Cd1 In4 Mg1 O8 [F-43m], neutral antisite Mg on the In sublattice (Mg_{In}), 28-atom supercell, elemental reference states; PBEsol; E_form: -0.22 eV
Al1 In2 P3 [I-4m2], (100) surface plane, 4.1-Å-thick slab; LDA; theoretical min. direct gap: 1.834 eV
1T-TiS₂ [P-3m1], neutral N interstitial defect (Nᵢ), (0001) biaxial strain ε = +1%, 27-atom cell, Ti-rich limit; rev-vdW-DF2; E_form: 1.40 eV
Ti [Fm-3m], neutral Ti self-interstitial (Tiᵢ), 27-atom supercell, elemental reference states; GFN1-xTB (tight binding); E_form: 5.63 eV
ordered CsBr₀.₅I₀.₅ [P4/mmm], (110) surface plane, 12.4-Å-thick slab; r2SCAN; conduction band minimum below the vacuum level: 0.98 eV
ordered Sn₀.₁₈₇₅Ge₀.₁₂₅Si₀.₆₈₇₅ [Cm]; MS2; theoretical occupied-unoccupied gap: 0.105 eV
S2 Se2 Sn1 Ti1 [P2/m], Sb incorporated on the Sn sublattice (Sb_{Sn}), site fraction 1/4; rev-vdW-DF2; density of states N(E) averaged over approximately EF ± 0.4 eV: 0.324 states/eV per atom
Hg1 Te1 [P3₂21], (10-10) surface plane, 15.1-Å-thick slab; PBE+rVV10L (remark: doubtful: it includes the strain energy of another functional's geometry); specific surface energy: 0.32 J m⁻²
stishovite (SiO2) [P42/mnm], (110) surface, 5.9 Å film; r2SCAN; conduction band minimum below the vacuum level: 3.50 eV [experimental value: SiO2 (amorphous): electron affinity = 0.9 eV (298 K)]
Ru1 Si2 [Fm-3m]; RPBE; density of states N(E) averaged over approximately EF ± 0.4 eV: 0.658 states/eV per atom
ordered Sn₀.₁Si₀.₄Ge₀.₅ [Cm], Al incorporated on the Si sublattice (Al_{Si}) (site 4 of 4), site fraction 1/12; GFN1-xTB (tight binding); density of states N(E) averaged over approximately EF ± 0.4 eV: 0.160 states/eV per atom
Sb2 Se2 Te1 [R-3m], freestanding sheet, 3-layer; HSEsol; conduction band minimum below the vacuum level: 4.77 eV
Ga2 In3 Se2 Te3 [C2/m], Br incorporated on the Se sublattice (Br_{Se}), Br doping level: 16.7%; PW91; density of states N(E) averaged over approximately EF ± 0.4 eV: 0.438 states/eV per atom
Ge5 Si1 [Imm2], (100) surface plane, 8.0 Å thick hydrogen-passivated film; PBEsol; surface energy referenced to the bulk and molecular H₂: 0.338 J m⁻²
AlB2-type YSi₂, (11-20) surface plane, 6.1-Å-thick slab; PBEsol; mean nearest-neighbour distance: 2.574 Å; slab thickness between the outermost nuclei: 4.232 Å; shortest interatomic distance: 2.369 Å
Li1 Sb1 [P4/mmm], neutral H interstitial defect (Hᵢ), supercell of 32 atoms, under lithium-rich conditions; PET-OMat-S (machine-learned potential); E_form: 0.74 eV